First-principles data

Q: What does DFT (r2SCAN) give for MoRu5Si4 (P4/mmm)?
A: The bulk modulus is 285 GPa.

Task: estimate the hybrid DFT (HSE06) result for PdAg2Ba (Cmcm) ((100) biaxial strain, ε = +1.6%).
Answer: calculated band gap 0.00 eV

Task: estimate the AM05 result for Cr2La3N6 (I4/mmm) (spin polarization neglected) (remark: doubtful: it includes the strain energy of another functional's geometry).
Answer: energy relative to the ferromagnetic start -48.45 meV per Cr atom

Q: What does DD-r²SCANH give for Bi2GeO5 (Cmc21)?
A: The calculated smallest direct gap is 4.410 eV.
Experiment gives Bi2GeO5 (orthorhombic, Cmc21) an optical gap of 3.35 eV (powder, nanostructure, from absorption edge near 370 nm, nanosheet microflowers, UV-vis diffuse reflectance).

Task: estimate the DFT (PBEsol) result for HfO2 (Pca21) (-2.25% uniaxial strain parallel to [001]).
Answer: calculated band gap 4.41 eV
When unstrained HfO2 (amorphous) is measured, the band gap is 5.7 eV (electron energy loss spectroscopy).

Q: What does DFT (r2SCAN) give for TiCrSiC3 (P3m1)?
A: The elastic constant C13 is 106.7 GPa, the elastic constant C33 is 325.3 GPa, the elastic constant C44 is 9.39 GPa, the largest spin moment on one atom is 1.857 μB and the Poisson's ratio (Hill average) is 0.390.

Q: What does MACE-MPA-0 (machine-learned potential) give for Sn2HgMgAs4 (I-4)?
A: The volume is 29.1 Å³/atom.

Q: What does DFT (PBEsol) give for SnBa2GeO6 (P4/mmm)?
A: The bulk modulus is 155 GPa.

Task: estimate the hybrid DFT (HSE06) result for SnMnSr (P4/nmm) (under 2 GPa).
Answer: calculated band gap 0.20 eV

Task: estimate the HSE06+D3(BJ) result for SnHfTe4 (P-3m1).
Answer: calculated band gap 0.00 eV

Task: estimate the hybrid DFT (HSE06) result for Mg4RuCu3 (P4/mmm).
Answer: bulk modulus 81 GPa

Q: What does PET-OMAD-S+D3(BJ) (machine-learned potential) give for Zn3Be2Se3Te2 (Cm)?
A: The shear modulus (Hill average) is 32.27 GPa, the Young's modulus (Hill average) is 83.09 GPa, the Poisson's ratio (Hill average) is 0.287, the longitudinal speed of sound in a polycrystal is 4.436 km/s, the transverse speed of sound in a polycrystal is 2.423 km/s and the elastic Debye temperature is 290.0 K.